DFT (PBEsol) run on Li8Ag5 [I-43m], compare: mixture finished: volume in PBEsol = 16.11 Å³ per atom, formation energy in PBEsol = -0.178 eV per atom
DFT (PBEsol) run on Li3BaAg [P21/m], compare: mixture finished: volume in PBEsol = 26.18 Å³ per atom, formation energy in PBEsol = -0.072 eV per atom, largest moment on an atom in PBEsol = 0.00 μB
DFT (PBEsol) run on Cu1 Pr3 Si2 [Pnma], compare: elements (remark: 4f levels left out) finished: volume in PBEsol = 23.90 Å³ per atom, formation energy in PBEsol = -0.570 eV per atom
DFT (PBEsol) run on N5 Ta4 [I4/m], compare: mixture finished: volume in PBEsol = 11.01 Å³ per atom, formation energy in PBEsol = -1.261 eV per atom